Simulation summary

Crystal, System, Theory, Remark, Result
a-HfO₂ with 6.7 F/nm², "bis(cyclopentadienyl)ruthenium adsorbed, 1.19 nm² periodic slab model", r2SCAN+rVV10, not checked against measurements; one patch of a glass that a learned potential made; the slab has a lower form, molecular adsorption energy (negative if bound) -1.12 eV
OH-terminated amorphous SiO₂ (4.1 OH nm⁻²), "reaction O-H* + Mn(iPr-amd)2 → O-Mn(iPr-amd)* + HiPr-amd (Mn(iPr-amd)2 = bis(N,N'-diisopropylacetamidinato)manganese) at a full inhibitor layer of (dimethylamino)trimethylsilane (bound by SiMe3(NMe2) + H* → SiC3H9* + C2H7N; 2.8 per nm²), 1.45 nm² periodic slab model", r2SCAN+rVV10, one patch of a glass that a learned potential made; the slab has a lower form, reacting H-N distance at the transition state 1.33 Å; reacting Mn-O distance at the transition state 2.47 Å; reacting O-H distance at the transition state 1.26 Å; reacting Mn-N distance at the transition state (shorter of two) 2.12 Å; reacting Mn-N distance at the transition state (longer of two) 2.38 Å
bare TiN(100), "reaction RuCpEt(CO)2 → Ru(C5H5)Et(CO)* + CO* (RuCpEt(CO)2 = dicarbonyl(cyclopentadienyl)(ethyl)ruthenium) at a full inhibitor layer of aniline (bound by aniline → C6H6N* + ½ H2; 4.5 per nm²), 1.78 nm² cell", rev-vdW-DF2//r2SCAN+rVV10, "not checked against measurements; from a constrained structure, not a true saddle", "transition-state energy (relative to the separated reactants) 3.59 eV; activation barrier (from the adsorbed state) 4.00 eV; shift of the transition-state energy by the inhibitor (inhibited less uninhibited surface, each at its best site) 3.78 eV"